Simulation summary

GGA-PBEsol gives ScZnGa2 [R-3m] a volume of 17.3 Å³/atom.

GGA-PBEsol predicts that In3Al2Bi2 [C2/m] has a volume of 25.5 Å³/atom.

r²SCAN gives ordered MgS0.5Te0.5 [P3m1] a volume of 27.9 Å³/atom.

LDA predicts that Cs5H3F2 [C2/m] (+2.4% biaxial strain in the (001) plane) has a volume of 26.8 Å³/atom.

rSCAN predicts that Mg2SiGeO6 [C2/m] has a volume of 8.6 Å³/atom.

BEEF-vdW predicts that Cu2CdSiSeTe3 [Cm] has a volume of 28.0 Å³/atom.

LDA gives InAl2P2Sb [P3m1] (+3.6% isotropic strain within the (0001) plane) a volume of 25.3 Å³/atom.

LDA gives FrNa2TaO4 [I-42m] a volume of 17.4 Å³/atom.